Calculated properties

Task: estimate the r2SCAN+rVV10 result for a short-circuited metal-insulator-metal stack (metal: Nb(110), insulator: wurtzite AlN(0001)) (8 cation planes thick, bcc Nb strained to fit the film, abrupt single-domain model, at the interface that the polarization points toward) (remark: not checked against measurements).
Answer: areal density of contacts from the film's Al to the electrode's Nb 34.5 per nm², shortest length of contacts from the film's Al to the electrode's Nb 2.90 Å and mean length of contacts from the film's Al to the electrode's Nb 3.06 Å

Q: What does r2SCAN+rVV10 give for (0001)-oriented wurtzite Al0.67Sc0.33N between short-circuited nitrogen-terminated NbN(111) electrodes (8 cation planes thick, ordered alloy with zigzag chains of the rarer cation, rock-salt NbN strained to fit the film, abrupt single-domain model, at the interface that the polarization points toward) (remark: not checked against measurements; the electrode is strained by up to 5.0%; an electrode reconstructed)?
A: The areal density of contacts from the film's Al to the electrode's Nb is 3.6 per nm², the shortest length of contacts from the film's Al to the electrode's Nb is 3.29 Å, the mean length of contacts from the film's Al to the electrode's Nb is 3.29 Å, the areal density of contacts from the film's Sc to the electrode's Nb is 10.9 per nm², the shortest length of contacts from the film's Sc to the electrode's Nb is 3.47 Å and the mean length of contacts from the film's Sc to the electrode's Nb is 3.63 Å.